crystal; symmetry; functional; incompressibility [GPa]
tantalum gallium boride Ta4GaB; P4/mcc, tetragonal; r2SCAN; 223
intermetallic Co4Cd; I4/m, tetragonal; r2SCAN; 152